DFT results

We ran r2SCAN on an In atom (neighbours O at 2.07, 2.10, 2.13, 2.16 and 2.32 Å; nearest metal Zn at 2.97 Å; 4.09 Å from the defect) at an O vacancy holding two H (charge +1; as one H on metal and a hydroxyl; the missing O was bonded to 1 In, 1 Ga and 1 Zn; nearest metals Ga at 1.7 Å, Zn at 2.0 Å, Zn at 2.9 Å, In at 3.0 Å and In at 3.6 Å) in InGaZnO4 (amorphous, low density, 5.24 g/cm³) (remark: a learned potential made the glass) and found that its site-projected s spin magnetisation (PAW sphere) is 0.009 electrons, its p-orbital spin population in the atom's PAW sphere is 0.003 electrons and its d-orbital spin population in the atom's PAW sphere is 0.001 electrons.
When a N–Ge defect pair (N_Si–Ge_Si) in diamond cubic silicon (charge 0, spin 1/2, about C3v symmetry) is calculated with HSE06 (remark: sensitive to the k-mesh), the net spin magnetization summed over all Ge sites is 0.51 electrons, the net spin magnetization summed over all N sites is 0.08 electrons and the net spin magnetization summed over all Si sites is 0.41 electrons.
We ran PBEsol ΔSCF on HSE06 geometries on an In atom (bonded to 1 H at 1.72 Å, 1 O at 2.16 Å and 2 P at 2.55 to 2.56 Å; 0.5 Å into the InP from the interface) in a stack of HfO2 on the In-terminated InP(001) surface (remark: atoms' shifts narrowly missed their lab check; one small model of the interface) and found that its In 3d CLS vs. mean BE inside InP is 0.12 eV, its In 3d BE shift due to initial-state effects, relative to the average BE inside the InP is -0.16 eV and its final-state part of the In 3d CLS (vs. InP interior mean) is 0.28 eV.
When the gas-phase reaction GaEt3 → GaHEt2 + C2H4 is calculated with r²SCAN-D4//PBE0-D3(BJ) (remark: not checked against measurements), the heat of reaction at 298 K (ΔH, negative if exothermic) is 115.8 kJ/mol.
We ran r²SCAN+rVV10 on the reaction Al-N + H2O → Al-OH + H-N of one molecule with one Al-N bond in amorphous-phase Al3O3N (at one 1.82 Å bond picked as typical, with the attacked Al bonded to 2 O and 2 N, and the leaving N to 4 Al at angles of 106°, 115° and 127° to the bond) (remark: a learned potential made the glass; other bonds change too) and found that its zero-point correction ΔE_ZPE for the intact molecule adjacent to the bond before reaction (vs. isolated molecule and pristine glass) is 0.13 eV.
When the dissociation of adsorbed CH2C(O)CHC(CH2)O into adsorbed CH2C(O)CHC(CH)O and H on Ru(10-11) is calculated with harmonic transition-state theory on RPBE//rev-vdW-DF2, the 200 °C forward rate constant, log10(k/s⁻¹) is 3.9, the 300 °C forward rate constant, log10(k/s⁻¹) is 5.5, the 400 °C forward rate constant, log10(k/s⁻¹) is 6.7 and the 300 °C reverse rate constant per site at unit coverages, log10(k/s⁻¹) is 7.0.
We ran r²SCAN+rVV10//rev-vdW-DF2 on the reaction SiI3CH2CHCH2* → CH2CHCH2* + SiI3* on Si-terminated IrSi(011) (axes b < a < c) (remark: the same calculation in rev-vdW-DF2 missed its lab check) and found that its activation barrier relative to the adsorbed reactant is 1.03 eV and its apparent activation barrier, referenced to the gas-phase reactant is -0.93 eV.
When the gas-phase EI fragmentation Re(O)H + e⁻ → [ReO]⁺ + H + 2e⁻ is calculated with r²SCAN-D4//ωB97X-D3(BJ) (remark: not checked against measurements; a ground state's spin is unsure), the thermodynamic threshold energy at 0 K is 11.71 eV.
When the band of the in-plane vibration of H bonded to three Mo (mixed with the up-and-down vibration of H bonded to three Mo; the lower in wavenumber of 2 such; one mode per cell) at the reacting site before the step Cl* + H* → HCl (earlier: HCl dissociates at a bond to H) on clean (110) surface of molybdenum (1.1 nm² cell) is calculated with PBEsol (remark: such values missed their lab check in r2SCAN+rVV10), the harmonic vibrational wavenumber ν̃ is 841 cm-1.
When D022 TaNi3 [I4/mmm] ((101) top surface, current in that plane and perpendicular to [010], single crystal with fully diffuse surfaces) is calculated with r²SCAN + a Boltzmann size-effect model (remark: not checked against measurements; its bulk resistivity comes from a calculation that missed its lab check), the ρ(295 K) of a square wire, w = h = 5 nm is 40.7 μΩ-cm, the ρ(295 K) of a square wire, w = h = 10 nm is 25.6 μΩ-cm and the ρ(295 K) of a square wire, w = h = 20 nm is 17.9 μΩ-cm.
When the gas-phase dissociative electron attachment e⁻ + W(NtBu)(NMe2)2 → W(NtBu)(NMe2)⁻ + NMe2 is calculated with B2GP-PLYP-D3(BJ)//ωB97X-D3(BJ) (remark: not checked against measurements; a ground state's spin is unsure), the thermodynamic threshold energy at 0 K is 3.29 eV.
We ran PBEsol on the band of the symmetric N-H stretch of NH2 bonded to Si (one mode per cell) at the reacting site before the step N-HfCl3* + NH3 → N-HfCl2(NH2)* + HCl (earlier: HfCl4 binds at N-H and loses Cl as HCl) on β-Si3N4(0001) surface terminated with 6.0 NH2 and 6.0 NH per nm² (1.5 nm² cell) (remark: not checked against measurements; rough, from few k-points) and found that its IR intensity per cell summed over both in-plane directions is 8.1 km/mol.
We ran RPBE on rescaled r²SCAN geometries on an isolated 0.62 nm thick (010) slab of titanium disilicide [#70] (with a the shortest axis and c the longest, 9 atomic layers, both faces Si-terminated and cut 0.72 Å above the next Ti layer, with 4.9 Cl atoms/nm² adsorbed in an ordered layer on the top face, 300 K, current along [100]) (remark: not checked against measurements) and found that its Sharvin conductance per unit width with EF shifted by -0.2 eV is 2.64 G₀/nm, its Sharvin conductance per unit width with EF shifted by -0.1 eV is 2.73 G₀/nm, its Sharvin conductance per unit width with EF shifted by +0.1 eV is 2.97 G₀/nm and its Sharvin conductance per unit width with EF shifted by +0.2 eV is 3.71 G₀/nm.
When an O atom (neighbours Zn at 1.95 Å (which has 4 O), Zn at 2.02 Å (3 O), Zn at 2.05 Å (4 O), Zn at 2.08 Å (4 O); 3.32 Å from the defect) at an O vacancy (charge +1; the missing O was bonded to 4 Zn; nearest metals Zn at 1.8 Å, Zn at 2.0 Å, Zn at 2.2 Å, Zn at 2.7 Å and Zn at 3.6 Å) in amorphous Ga-Zn-O with Ga:Zn = 1:5 is calculated with LAK on r²SCAN geometries (remark: a learned potential made the glass; this form is never the stable one in HSE06), the site-projected s spin magnetisation (PAW sphere) is 0.003 electrons and the p-orbital spin population in the atom's PAW sphere is 0.033 electrons.
When the reaction cyclo[C(CHCH)CHCHCHCH]* → cyclo[C(CHC)CHCHCHCH]* + H* on Rh(111) is calculated with harmonic transition-state theory on RPBE//rev-vdW-DF2, the 200 °C forward rate constant, log10(k/s⁻¹) is 8.0, the 300 °C forward rate constant, log10(k/s⁻¹) is 9.0, the 400 °C forward rate constant, log10(k/s⁻¹) is 9.6 and the 300 °C reverse rate constant per site at unit coverages, log10(k/s⁻¹) is 8.1.
We ran HSE06 on r²SCAN geometries on InP [F-43m] (under a constant hydrostatic pressure of 4 GPa, in tension along [100], other stresses relaxed, stress and strain counted from the hydrostatic state) (remark: not checked against measurements; in r2SCAN an instability sets in before the peak) and found that its ideal tensile strength estimated at the r2SCAN peak strain is 23.6 GPa.
When the clean W(110) surface after uptake of 1.2 Cl atoms/nm² (0.85 nm² cell) is calculated with RPBE//r²SCAN+rVV10 (remark: r2SCAN+rVV10 missed its lab check on level shifts), the E_vac − EF is 4.49 eV and the change in surface work function compared with the surface before modification is -0.15 eV.
When the reaction CuI* + H* → Cu* + HI* on Al-terminated θ-CuAl2(001) is calculated with harmonic transition-state theory on rev-vdW-DF2 (remark: this method missed its lab check on barriers; the surface itself rearranges; a lower path, on which other bonds change too, may exist; only an estimate, as no saddle converged), the 300 °C reverse rate constant per site at unit coverages, log10(k/s⁻¹) is 11.7.
When an O vacancy in an m-HfO2(001) stack contacted on both sides by Ti3AlC(001) electrodes (4.9 Å from the electrode's outer plane at interface 1, in the monoclinic HfO2, at a site bonded to 3 Hf, 7.5×10¹³ per cm²) is calculated with LAK (remark: one site in one model), the charge state at the electrode Fermi level is 0.00 e and the number of electrons donated to the metal gate by the defect, Bader partitioning is -0.01.
When [SiO2(C2H5O2)(OH)]2- (solvent: water) (tetrahedral, singlet, ligand bound by 1 alcohol O, protonated at alcohol O; ligand, in any protonation state: ethylene glycol) is calculated with ωB97M-V/SMD//B3LYP-D4 with no outer waters, the HOMO eigenvalue is -8.604 eV, the E_LUMO (possibly a diffuse state) is 1.025 eV, the continuum solvation energy is -944.7 kJ/mol and the electric dipole moment with respect to the center of mass is 10.05 D.
When an Ir dopant on a Si site (Ir_Si) in 4H-silicon carbide (on the 2b site with 4 C neighbours at a mean 1.89 Å, in the growth that favours it most, with chemical potentials relative to the elements of -0.87 eV for Ir and -0.59 eV for Si) is calculated with r²SCAN with HSE06 band edges (remark: the defect may not keep this charge in a larger cell; not checked against measurements), the defect formation energy of the +2 charge state for EF at the valence band edge is 3.73 eV.
We ran scalar-relativistic r²SCAN on an isolated neutral Cs–Bi atom pair (lowest electronic state found, spin-unrestricted) and found that its excess of α over β electrons at an interatomic distance of 1 Å is 0.00, its excess of α over β electrons at an interatomic distance of 1.1 Å is 0.00, its excess of α over β electrons at an interatomic distance of 1.2 Å is 0.00, its excess of α over β electrons at an interatomic distance of 1.3 Å is 0.00, its excess of α over β electrons at an interatomic distance of 1.4 Å is 0.00 and its excess of α over β electrons at an interatomic distance of 1.5 Å is 0.00.
We ran transition-state theory on HSE06-D3(BJ)//r²SCAN+rVV10 on the reaction O-H* + Mo(PhEt)2 → O-Mo(PhEt)(PhEt·H)* (Mo(PhEt)2 = bis(ethylbenzene)molybdenum) at a full inhibitor layer of (dimethylamino)trimethylsilane (bound by SiMe3(NMe2) + H* → SiC3H9* + C2H7N; 2.7 per nm²), less one molecule per cell, on amorphous Al2O3 with 7.2 OH/nm² (1.11 nm² cell, gas at 10 Pa) (remark: not checked against measurements; one patch of a glass that a learned potential made; the slab has a lower form; with estimated vibrations) and found that its decadic logarithm of the reverse reaction rate constant, k in s⁻¹, at 250 °C is 9.5.
When a Be dopant on an Al site (Be_Al) in cubic aluminum arsenide (charge -1, no free-carrier scattering) is calculated with r²SCAN + T-matrix and Boltzmann transport (remark: this method missed its lab check on dopants that give free carriers; the defect's scattering is probably a little low), the lattice thermal conductivity (LTC) with 1 × 10^17 defects/cm^3 at T = 300 K is 100 W/mK, the lattice thermal conductivity κL (300 K, 1e18 defects/cm³) is 100 W/mK, the phononic thermal conductivity at 300 K with 1 × 10¹⁹ defects per cubic centimetre is 96.6 W/mK, the lattice thermal conductivity κL (300 K, 1e20 defects/cm³) is 76.6 W/mK and the lattice thermal conductivity at 300 K for a defect concentration of 1 × 10²¹ cm⁻³ is 39.9 W/mK.
We ran r2SCAN on an O atom (bonded to 2 Ga and 1 Zn; 3.95 Å from the defect) at an O vacancy holding one H (charge -1; as H on metal; the missing O was bonded to 3 Ga; nearest metals Ga at 1.4 Å, In at 2.1 Å, Zn at 2.4 Å, Ga at 3.3 Å and Ga at 3.4 Å) in non-crystalline In–Ga–Zn oxide with [In]:[Ga]:[Zn] = 1:3:2 (remark: not checked against measurements; a learned potential made the glass; metals trap two of the electrons, and in HSE06 such forms are almost never as stable as charge +1; without the cell's charged background, about 0.2 eV higher per unit of positive charge; with the core hole its sign may differ) and found that its initial-state ΔBE(O 1s) vs. the O mean in the defect-free film is -0.34 eV and its O 1s binding energy shift in the initial-state approximation, relative to the same atom without the defect is -0.61 eV.
When LaB2C2 [#127] (r2SCAN structure) is calculated with PBEsol, the average Fermi velocity is 7.37 ×10⁵ m/s.
We ran rev-vdW-DF2 on an atomic Br adlayer on Si-terminated hexagonal MoSi2(10-11) (1.07 nm² cell) (remark: the surface itself rearranges) and found that its work function at a coverage of 1.9 per nm² is 4.76 eV, its Δq_Bader per adsorbate (mean, negative for electron gain) at 1.9 nm⁻² is -0.57 e, its work function at a coverage of 5.6 per nm² is 5.29 eV, its Δq_Bader per adsorbate (mean, negative for electron gain) at 5.6 nm⁻² is -0.56 e, its work function at a coverage of 6.6 per nm² is 5.38 eV and its Δq_Bader per adsorbate (mean, negative for electron gain) at 6.6 nm⁻² is -0.56 e.
We ran r2SCAN on the Σ57 (445)[1-10] symmetric tilt grain boundary in fcc Ir (remark: this method missed its lab check) and found that its γGB is 1.447 J m⁻² and its ΔV/A is 0.24 angstrom.
We ran r²SCAN + a Boltzmann size-effect model on breithauptite (NiSb) [P63/mmc] ((0001) top surface, current along [11-20], single crystal with fully diffuse surfaces) (remark: not checked against measurements; its bulk resistivity comes from a calculation that missed its lab check) and found that its electrical resistivity as a 5 nm thin film at 295 K is 22.2 μΩ-cm, its electrical resistivity as a 10 nm thin film at 295 K is 15.0 μΩ-cm and its electrical resistivity as a 20 nm thin film at 295 K is 11.2 μΩ-cm.
We ran CCSD(T)//ωB97X-D3(BJ) on the gas-phase silylation MoO2Cl2 + SiHCl3 → MoO2(SiCl3)Cl + HCl (remark: not checked against measurements; its basis overbinds saddles with such heavy atoms, so the barrier is probably too low) and found that its singlet TS enthalpy relative to isolated reactants (T = 298 K) is 173.5 kJ/mol.
We ran HSE06 on Ca3AuN [#221] (r2SCAN structure) and found that its areal ballistic conductance for transport normal to the (001) plane is 0.321 ×10¹⁵ S/m², its areal ballistic conductance for transport normal to the (110) plane is 0.375 ×10¹⁵ S/m² and its areal ballistic conductance for transport normal to the (111) plane is 0.405 ×10¹⁵ S/m².
When Mn at the Σ13 (320)[001] symmetric tilt grain boundary in fcc Cu (one solute atom per 0.69 nm²) is calculated with r2SCAN (remark: only its sign was checked against measurements), the Rice-Wang change in cleavage work per impurity atom (negative when embrittling), impurity at its minimum-energy site on either cleaved surface is 0.19 eV and the work of separation with solute minus that without, per area (solute at the most stable site of either fracture surface) is 0.04 J m⁻².